{"compound": "S4Sr2V", "space_group": "Pnn2", "method": "r2SCAN+rVV10", "electron effective mass [m_0]": 6.80}
{"compound": "CeK2MgS4", "space_group": "P2/m", "method": "r2SCAN+rVV10", "electron effective mass [m_0]": 36.00}
{"compound": "Rb2Ag2GeSe4", "space_group": "Fddd", "method": "r2SCAN+rVV10", "electron effective mass [m_0]": 0.26}
{"compound": "As2O3 (arsenious oxide)", "space_group": "P2_1", "method": "r2SCAN+rVV10", "electron effective mass [m_0]": 0.96}
{"compound": "Ca2F6Sr", "space_group": "I4/mmm", "method": "DFT (r2SCAN)", "electron effective mass [m_0]": 0.61}
{"compound": "vacancy-ordered double perovskite caesium hafnium chloride", "method": "r2SCAN+rVV10", "electron effective mass [m_0]": 2.30}
{"compound": "TlCl (thallium monochloride)", "space_group": "Pm-3m", "method": "r2SCAN+rVV10", "electron effective mass [m_0]": 0.25, "experiment": "electron mass 0.56 m_e (polaron mass, low temperature, cyclotron resonance)"}
{"compound": "CeO9Ta3", "space_group": "C2/m", "method": "r2SCAN+U", "electron effective mass [m_0]": 0.84}
{"compound": "MgO3Po", "space_group": "Pnma", "method": "DFT (r2SCAN)", "electron effective mass [m_0]": 0.66}
{"compound": "CdF6GeHg2", "space_group": "C2/m", "method": "r2SCAN+rVV10", "electron effective mass [m_0]": 0.58}
{"compound": "AlBa2InO5", "space_group": "P6_3/mmc", "method": "DFT (r2SCAN)", "electron effective mass [m_0]": 0.49}
{"compound": "Cl8HfLi2Sr", "space_group": "P-1", "method": "r2SCAN+rVV10", "electron effective mass [m_0]": 2.40}
{"compound": "orthorhombic LVOP", "method": "r2SCAN+U", "electron effective mass [m_0]": 2.40}
{"compound": "F7PaPb", "space_group": "P2_1/m", "method": "DFT (r2SCAN)", "electron effective mass [m_0]": 44.00}
{"compound": "BiNiO6Sr2", "space_group": "I4/m", "method": "r2SCAN+U", "electron effective mass [m_0]": 1.10}
{"compound": "Cl4IRb", "space_group": "I4/mcm", "method": "r2SCAN+rVV10", "electron effective mass [m_0]": 1.30}
{"compound": "Tl2Ni(H2P2O7)2·2H2O", "space_group": "P-1", "method": "r2SCAN+U+rVV10", "electron effective mass [m_0]": 4.90}
{"compound": "triclinic disilver dimolybdate", "method": "DFT (r2SCAN)", "electron effective mass [m_0]": 2.60}
{"compound": "Cs2CuNbSe4", "space_group": "Fddd", "method": "r2SCAN+rVV10", "electron effective mass [m_0]": 2.30}
{"compound": "CeF8Na2V", "space_group": "P2/m", "method": "r2SCAN+U", "electron effective mass [m_0]": 6.50}
{"compound": "Li8O6Pt", "space_group": "R-3", "method": "DFT (r2SCAN)", "electron effective mass [m_0]": 3.50}
{"compound": "CoGa2Na2O6", "space_group": "C2/m", "method": "r2SCAN+U", "electron effective mass [m_0]": 9.90}
{"compound": "Cu2InVS4", "space_group": "Ama2", "method": "DFT (r2SCAN)", "electron effective mass [m_0]": 3.90}
{"compound": "F4Fr2Hg", "space_group": "I4/mmm", "method": "DFT (r2SCAN)", "electron effective mass [m_0]": 0.53}
{"compound": "Br2Cl4Cs2Se", "space_group": "I4/mmm", "method": "r2SCAN+rVV10", "electron effective mass [m_0]": 0.54}
{"compound": "Ca10O24P6Te", "space_group": "P-3", "method": "DFT (r2SCAN)", "electron effective mass [m_0]": 0.98}
{"compound": "Ce2PuRb3Te6", "space_group": "C2/m", "method": "r2SCAN+rVV10", "electron effective mass [m_0]": 26.00}
{"compound": "Br5CaK2Li", "space_group": "Cmc2_1", "method": "r2SCAN+rVV10", "electron effective mass [m_0]": 0.91}
{"compound": "SrCu(CO3)2", "space_group": "P-1", "method": "DFT (r2SCAN)", "electron effective mass [m_0]": 18.00}
{"compound": "Cu3K3S8Ta2", "space_group": "C2/c", "method": "r2SCAN+rVV10", "electron effective mass [m_0]": 3.90}
{"compound": "Rb2In2Sb2O", "space_group": "C2/m", "method": "r2SCAN+rVV10", "electron effective mass [m_0]": 0.28}
{"compound": "C6H10O", "space_group": "P2_12_12_1", "method": "r2SCAN+rVV10", "electron effective mass [m_0]": 8.10}